Computed values

PET-OMAD-S (machine-learned potential) predicts that LiIn2SbTe2 (space group I-4m2) (+1.5% biaxial strain in the (110) plane) has a strain energy per atom of 1.734 meV atom⁻¹ and a mean biaxial stress (tension positive) of 0.569 GPa.
SevenNet-0+D3(BJ) (machine-learned potential) predicts that Zr2MgO5 (space group Cmcm, orthorhombic) has a G_Hill of 53.83 GPa, a VRH Young's modulus of 143.2 GPa, a maximum phonon frequency at Γ (simulation cell) of 690.3 cm⁻¹, a ν (Hill average) of 0.331, an isotropic aggregate VP of 6.994 km s⁻¹ and a transverse wave speed cT in a polycrystalline solid of 3.518 km s⁻¹.